DD-RSH-CAM run on sphalerite (ZnS), P dopant on a S site finished: P–S nearest-neighbour bond length for charge +2 = 2.12 angstrom, P displacement from the ideal lattice site, charge state +2 = 0.92 angstrom, P–S nearest-neighbour bond length for charge +1 = 2.20 angstrom, P displacement from the ideal lattice site, charge state +1 = 0.61 angstrom, P–Zn nearest-neighbour bond length for charge 0 = 2.31 angstrom, P displacement from the ideal lattice site, charge state 0 = 0.08 angstrom